Calculated properties

reaction Ni(acac)2* → Ni(CH3C(O)CHC(CH2)O)(acac)* + H* on Ni/Si-terminated NiSi(111) precovered with 7.8 Ni per nm², 1.54 nm² cell, acac: acetylacetonate
functional: r2SCAN+rVV10//rev-vdW-DF2
remark: the same calculation in rev-vdW-DF2 missed its lab check on clean surfaces' barriers; it binds differently on the clean surface
transition-state destabilisation relative to the clean surface, both energies referenced to the gas (positive = less stable): 0.04 eV

bare silicon (001) surface with a 2×1 reconstruction, band of the rock of SiH2 bonded to Cl and Ge (one mode per cell) at the reacting site after the step SiH3Cl(g) → SiH2Cl* + H* (at neighbouring atoms of two dimers in one row (bare Si and bare Ge)), 2.4 nm² supercell
functional: r2SCAN+rVV10
remark: not checked against measurements; the product may have lower forms
infrared band strength per cell for out-of-plane polarisation: 0.1 km/mol

a 6-atom Ru cluster on β-Si3N4(10-10) with 4.5 NH2 and 4.5 NH per nm², lowest form found, unreacted with the surface
functional: r2SCAN+rVV10
remark: this method missed its lab check; rests on an intact structure that is metastable against reacting with the surface
fragmentation energy into adsorbed clusters of 4 and 2 atoms: 4.50 eV

ferroelectric orthorhombic HfO2, vacancy–Si defect pair (Va_{O}–Si_{Hf}), charge -1, spin 1/2, on the O site with 3 Hf at a mean 2.10 Å, about C1 symmetry, nucleus: Hf with 7 O at 2.07 to 2.26 Å, 3.15 Å from the atom with the most spin
functional: DD-PBE0 on HSE06 geometries
remark: the electron may be partly the host's own
net spin within the atom's Voronoi cell: 0.048 electrons

α-quartz SiO2 (P3221), Al on Si's site next to interstitial Li, charge -1, spin 1/2, about C1 symmetry, nucleus: Al with 4 O at 1.70 to 1.76 Å and 1 Li at 2.56 Å, part of the defect, 5.06 Å from the atom with the most spin
functional: DD-PBE0 on HSE06 geometries
remark: this charge is never the stable one; the isotropic part lacks core polarization
²⁷Al isotropic hyperfine coupling constant: 0.10 MHz
²⁷Al dipolar hyperfine coupling b (A_∥ = a_iso + 2b): 0.17 MHz

Ru(0001), with a quarter layer of O in hcp hollows (2×2), band of the C-H stretch of CH3 bonded to N (the highest in wavenumber of 4 such; one mode per cell) at the reacting site after the step Hf(NMe2)4 → Hf(NMe2)3* + NMe2*, 1.0 nm² cell
functional: rev-vdW-DF2
remark: the product may have lower forms
⟨d⟩ of the stretching bonds: 1.100 angstrom

amorphous indium gallium oxide with an atomic In:Ga ratio of 1:1, H atom (neighbours Ga at 1.55 Å (which has 3 O), In at 1.95 Å (6 O); nearest O at 2.33 and 2.38 Å) at an O vacancy with one H 3.1 Å away (charge 0; as H on metal; the missing O was bonded to 1 In and 2 Ga; the metals nearest to the vacant site are Ga at 1.9 Å, Ga at 2.2 Å, In at 2.2 Å, Ga at 2.6 Å and Ga at 3.5 Å)
functional: HSE06 on r2SCAN geometries
remark: not checked against measurements; a learned potential made the glass; it may ionize in a larger cell; this form is never the stable one in HSE06
isotropic hyperfine coupling a_iso(¹H): 6.7 MHz
¹H hyperfine coupling tensor principal component (smallest in magnitude): 4.8 MHz
¹H hyperfine coupling tensor principal component (intermediate in magnitude): 5.5 MHz
¹H hyperfine interaction along the principal axis of strongest coupling: 9.9 MHz

Si2Ta (P6222, #180), Sc impurity, chemical-potential range limited by precipitation of the pure elements or by vacancies forming spontaneously, without other compounds as competing phases
functional: RPBE on r2SCAN geometries
remark: the same calculation in r2SCAN missed its lab check; this route is in doubt
equilibrium activation energy Q for diffusion via Ta vacancies in the Ta-rich limit, measured from its lowest-energy site: 8.30 eV
activation energy for Ta-vacancy-mediated diffusion at equilibrium under Si-rich conditions, referenced to the most stable site: 6.96 eV

amorphous In-Ga-Zn-O (In:Ga:Zn = 3:2:1), O atom (bonded to 2 In and 1 Ga; 2.82 Å from the defect) at an O vacancy holding one H (charge +1; as H on metal; the missing O was bonded to 2 In and 2 Ga; nearest metals Ga at 1.8 Å, Ga at 2.1 Å, In at 2.5 Å, In at 2.6 Å and In at 3.6 Å)
functional: DFT-r2SCAN
remark: not checked against measurements; a learned potential made the glass; without the cell's charged background, about 0.2 eV higher per unit of positive charge; with the core hole its sign may differ
initial-state contribution to the O 1s binding energy shift from the average over O atoms in the defect-free film: -0.31 eV
O 1s BE shift (initial state only, same atom, defective minus pristine): 0.23 eV

added Mo atom in a-TeO2, q = 0 e, averaged over the simulation cells
functional: DFT-r2SCAN
remark: not checked against measurements; a learned potential made the glass; a saddle is unconfirmed; a lower path may be missing
ΔE‡ for 10 Å migration from the lowest-energy site: 4.83 eV

Al2O3 layer on the (0001) surface of GaN, O vacancy (charge 0; 1.1 Å into the amorphous Al2O3 from the interface at the Ga face (0001) of GaN; nearest its centre are Al at 1.7 Å, Ga at 1.8 Å and Al at 2.2 Å) in a stack
functional: PBEsol on HSE06 geometries
remark: atoms' shifts narrowly missed their lab check; one small model of the interface; the glass has partly ordered
defect-induced initial-state Al 2p core-level shift for one atom 1.7 Å from the defect center: 0.14 eV
defect-induced initial-state Ga 2p core-level shift for one atom 1.8 Å from the defect center: -0.09 eV
defect-induced initial-state Al 2p core-level shift for one atom 2.2 Å from the defect center: 0.09 eV
defect-induced initial-state O 1s core-level shift for one atom 2.6 Å from the defect center: 0.26 eV
defect-induced initial-state O 1s core-level shift for one atom 2.8 Å from the defect center: 0.20 eV
defect-induced ΔE_B(O 1s) (initial state, averaged over 2 atoms 2.9 Å from the defect center): 0.18 eV

gas-phase dissociative ionization e⁻ + CrCp(CO)2(NO) → CrCp(CO)2 + NO⁺ + 2 e⁻
functional: PBE0-D3(BJ)//ωB97X-D3(BJ)
remark: not checked against measurements; the double hybrid and the other functionals disagree
thermodynamic threshold energy at 0 K: 12.02 eV

initially bare Ge(100), with buckled dimers (p(2×2)), then modified (added F: 9.4 per nm²), recoil ejection of GeF from the surface, kick along the outward normal to the group GeF as a whole, which has 2 Ge-Ge and 2 Ge-F bonds to the surface and whose Ge lies 1.73 Å below the highest atom, 1.28 nm² cell at 0 K, one trajectory after a recoil of 5.927 eV
functional: r2SCAN molecular dynamics
magnetic moment enclosed by the atom-centred spheres of the GeF at a simulation time of 15.57 fs: 0.00 μ_B
magnetic moment enclosed by the atom-centred spheres of the GeF at a simulation time of 32.73 fs: 0.00 μ_B
magnetic moment enclosed by the atom-centred spheres of the GeF at a simulation time of 52.3 fs: 0.00 μ_B
magnetic moment enclosed by the atom-centred spheres of the GeF at a simulation time of 75.19 fs: 0.00 μ_B
magnetic moment enclosed by the atom-centred spheres of the GeF at a simulation time of 98.07 fs: 0.00 μ_B
magnetic moment enclosed by the atom-centred spheres of the GeF at a simulation time of 120.95 fs: 0.11 μ_B

amorphous As2Se3 network, one triplet O2 molecule, at the saddle point of the hop through one cell's limiting aperture, centered 2.22 Å from the closest atom of the undeformed glass, nearest contact O–As 2.83 Å
functional: r2SCAN+rVV10
remark: a learned potential made the glass; the search can miss sites where the gas takes an electron or reacts; what the saddle joins is unconfirmed; one of the path's saddles is unconfirmed, so the barrier may be too low; the top is approximate, as no saddle converged
rigid-host harmonic ω_max of the guest: 1480 cm^-1
2nd highest harmonic normal-mode frequency of the gas species with the glass network fixed: 160 cm^-1
harmonic vibrational frequency of the guest's 3rd highest mode with the glass atoms frozen: 140 cm^-1
4th highest harmonic frequency from the guest-only partial Hessian: 130 cm^-1
5th highest harmonic frequency from the guest-only partial Hessian: 100 cm^-1

amorphous In-Ga-Zn-O (In:Ga:Zn = 2:1:2), H atom (neighbours Zn at 1.69 Å (which has 2 O), In at 1.84 Å (4 O); nearest O at 2.78 and 2.79 Å) at an O vacancy holding one H (charge 0; as H on metal; the missing O was bonded to 2 In and 1 Zn; nearest metals Zn at 1.8 Å, In at 2.2 Å, In at 2.3 Å, Zn at 2.9 Å and Ga at 3.5 Å)
functional: DFT-r2SCAN
remark: a learned potential made the glass; it may ionize in a larger cell; this form is never the stable one in HSE06
s-orbital spin population in the atom's PAW sphere: 0.010 electrons

t-phase HfO2 (space group P42/nmc) with 6.25 cation% Ca and 12.5 cation% Ta, no applied stress, one SQS realization with cell contents Hf26Ta4Ca2O64
functional: DFT (LDA)
remark: not checked against measurements; the tetragonal cell is distorted, and is tetragonal only on average
minimum pseudocubic lattice parameter: 5.021 angstrom
intermediate edge length of the pseudocubic cell: 5.022 angstrom
max(a_pc, b_pc, c_pc): 5.110 angstrom

stibnite S3Sb2 (Pnma, #62), Er substituting for Sb, 4c site, 5-fold coordinated by sulfur, average site–S distance 2.70 Å
functional: r2SCAN+rVV10 with HSE06 band edges
0–0 transition energy for hole capture starting from charge state -2: 1.20 eV
Franck–Condon shift for hole capture at charge -2: 0.49 eV
mean phonon energy ħω for hole capture at q = -2: 15 meV
Huang–Rhys factor S (lower bound, hole capture, q = -2): 33.2
classical hole capture barrier from the configuration coordinate diagram (initial charge -2): 0.26 eV
FWHM at 300 K of the luminescence from hole capture by a centre of charge -2: 0.38 eV

Rh in place of one Al atom 2.5 Å below the Al/Sc-terminated Al3Sc(111) surface
functional: RPBE on rescaled rev-vdW-DF2 geometries
remark: the same calculation in rev-vdW-DF2 missed its lab check on pure metals
Rh-for-Al substitution energy vs. solid rhodium and aluminum: -0.80 eV
impurity segregation energy, E(this site) − E(same site type 4.9 Å deep): 0.14 eV

gas-phase oxidative addition WCp2 + Cl2 → WCp2Cl2
functional: ωB97X-D3(BJ)
ΔS_act at 298 K and 1 bar (triplet PES, separated reactants as reference): -116.4 J/(mol K)
vibrational zero-point energy of the triplet transition state relative to that of the isolated reactants: 1.3 kJ/mol

hydroxylated α-phase Al2O3(0001) at 15.3 bridging OH per nm², reaction OH* + N2H4 → NHNH2* + H2O (surface group's replacement), 1.37 nm² surface cell
functional: r2SCAN+rVV10
TS bond length of the new H-O bond: 1.16 angstrom
TS bond length of the new Al-N bond: 1.93 angstrom
TS bond length of the scissile N-H bond: 1.42 angstrom
transition-state Al-O bond length, shorter of the two bonds broken: 1.81 angstrom
interatomic Al-O distance at the TS for the longer of two bonds that break: 3.23 angstrom
lower limit of the transition-state imaginary vibrational frequency: 965 cm^-1

w-AlN, vacancy–Ca defect pair (Va_{N}–Ca_{Al}), charge -1, spin 1/2, about C1 symmetry, nucleus: Al with 3 N at 1.88 to 1.92 Å, with the most spin
functional: DD-PBE0 on HSE06 geometries
remark: the isotropic part lacks core polarization
²⁷Al isotropic hyperfine coupling constant: 376 MHz
²⁷Al dipolar hyperfine coupling b (A_∥ = a_iso + 2b): 26.5 MHz

Al on Si's site near the interface of Si4O5N2 on Si(001), 1.5 Å into the amorphous Si4O5N2 from interface 2, at a site bonded to 1 N + 3 O, Fermi level at the VBM of Si, against fcc Al and Si
functional: HISS
remark: one site in one model; a hybrid's energy for a metal is a doubtful reference; not checked against measurements
defect formation energy E_f for q = -1: 0.94 eV

CW2 (P-31m, #162), Au_{i} migration
functional: PBEsol on r2SCAN geometries
remark: not checked against measurements
E_m in the (001) plane: 1.51 eV
migration energy for three-dimensional diffusion: 2.80 eV
formation energy of the highest transition state for Au migration, referenced to bulk Au: 7.42 eV

cyclo-[C(CHCH3)CHCHCHCH] on Al-terminated Ni2Al3(10-11)
functional: RPBE//rev-vdW-DF2
remark: the same calculation in rev-vdW-DF2 missed its lab check on binding energies
ΔG of adsorption at 200 °C and a pressure of 10 Pa, harmonic adsorbate model: -0.16 eV
ΔG of adsorption at 300 °C and a pressure of 10 Pa, harmonic adsorbate model: 0.13 eV
ΔG of adsorption at 400 °C and a pressure of 10 Pa, harmonic adsorbate model: 0.42 eV